We ran PET-OMat-S (machine-learned potential) on In3GaSb4 (I212121, #24) and found that its average volume per atom is 34.8 A^3/atom.